{"compound": "ordered Sc₀.₁₂₅Al₀.₈₇₅N", "space_group": "Cm", "system": "Cl in an interstitial position, ordered alloy", "method": "DFT-r2SCAN", "remark": "the guest may have taken a host atom's site; this charge state isn't settled", "distance from the Cl atom to its nearest neighbour, Al (charge +3) [Å]": 2.28}